Calculated properties

Formula  Space group  Case  Method  Remark  Near-Fermi-level density of states (DOS, window half-width ≈ 0.2 eV) [states/eV per atom]
monoclinic Ni3Se4(001) surface  -  t_film = 5.3 Å  DFT (PBEsol)  -  0.820
HfTiSi2(100) surface  Pmn21  t_film = 7.4 Å  PW91  -  0.604
Ca3Sr(111) surface  Pm-3m  t_film = 9.7 Å  DFT (r2SCAN)  doubtful  1.522
RhAl3  Pm-3m  (111) surface, 4.4 Å film  WC  -  0.355